Calculated properties

* Nb3Pt2Ta3 (R32): DFT (PBEsol) formation energy -0.43 eV/atom